LDA+SOC run on HfTa₂C₂Si (space group P3m1) finished: electronic DOS in a window of about ±0.2 eV centered on the Fermi energy = 0.424 states/eV per atom